DFT results

crystal & system & theory & remark & result \\
\hline
gaseous SnCl(NMe2)2 & name: chlorobis(dimethylamido)tin & r2SCAN-D4//ωB97X-D3(BJ) & not checked against measurements; a ground state's spin is unsure & adiabatic ionization energy 7.21 eV \\
gaseous GaMeF2 & name: difluoro(methyl)gallium & CCSD(T)//ωB97X-D3(BJ) & not checked against measurements & adiabatic ionization energy 11.17 eV; adiabatic electron affinity 0.80 eV; anion vertical detachment energy 1.96 eV \\
gaseous GaEtCl2 & name: dichloro(ethyl)gallium & PBE0-D3(BJ)//ωB97X-D3(BJ) & not checked against measurements & adiabatic ionization energy 9.54 eV; adiabatic electron affinity 1.16 eV; anion vertical detachment energy 2.31 eV \\
gaseous CoBr2 & name: cobalt dibromide & B2GP-PLYP-D3(BJ)//ωB97X-D3(BJ) & not checked against measurements; a ground state's spin is unsure & adiabatic ionization energy 10.04 eV \\
gaseous Re & name: rhenium atom & ωB97M-V//ωB97X-D3(BJ) & not checked against measurements & adiabatic ionization energy 7.96 eV \\
gaseous AsCl2Br & name: bromodichloroarsine & CCSD(T)//ωB97X-D3(BJ) & not checked against measurements & adiabatic ionization energy 10.13 eV; vertical electron affinity 0.27 eV; adiabatic electron affinity 1.85 eV; anion vertical detachment energy 3.86 eV \\
gaseous S(OiPr) & name: isopropoxosulfur & ωB97M-V//ωB97X-D3(BJ) & not checked against measurements & adiabatic ionization energy 8.43 eV \\
gaseous TiCl & name: titanium monochloride & CCSD(T)//ωB97X-D3(BJ) & not checked against measurements & adiabatic ionization energy 7.00 eV; vertical electron affinity 1.24 eV; adiabatic electron affinity 1.29 eV; anion vertical detachment energy 1.35 eV \\
gaseous GeCl3(OSiH3) & name: trichloro(siloxy)germane & ωB97M-V//ωB97X-D3(BJ) & not checked against measurements; the ion is at best metastable & adiabatic ionization energy 10.51 eV \\
gaseous BCl3(PH3) & name: trichloro(phosphine)boron & B2GP-PLYP-D3(BJ)//ωB97X-D3(BJ) & not checked against measurements; DFT may falsely share the charge between the ion's pieces & adiabatic ionization energy (the cation is in loosely held pieces) 9.41 eV \\
gaseous BFCl & name: chlorofluoroboron & B2GP-PLYP-D3(BJ)//ωB97X-D3(BJ) & - & adiabatic ionization energy 7.84 eV \\
gaseous AlF2 & name: aluminium difluoride & ωB97M-V//ωB97X-D3(BJ) & - & adiabatic ionization energy 8.57 eV \\
gaseous ZrCl(OEt) & name: chloro(ethoxo)zirconium & B2GP-PLYP-D3(BJ)//ωB97X-D3(BJ) & not checked against measurements; a ground state's spin is unsure & adiabatic ionization energy 6.31 eV; vertical electron affinity 0.85 eV; adiabatic electron affinity 1.04 eV \\
gaseous AsHEt & name: ethylhydridoarsenic & B2GP-PLYP-D3(BJ)//ωB97X-D3(BJ) & - & adiabatic ionization energy 7.93 eV \\
gaseous NCl2Br & name: bromodichloroamine & CCSD(T)//ωB97X-D3(BJ) & not checked against measurements & adiabatic ionization energy 9.49 eV; vertical electron affinity 1.22 eV; adiabatic electron affinity (the anion is much stretched) 2.44 eV; anion vertical detachment energy (the anion is much stretched) 3.34 eV \\
gaseous BMe2(NSi2H6) & name: (disilylamino)dimethylborane & PBE0-D3(BJ)//ωB97X-D3(BJ) & not checked against measurements & adiabatic ionization energy 8.72 eV \\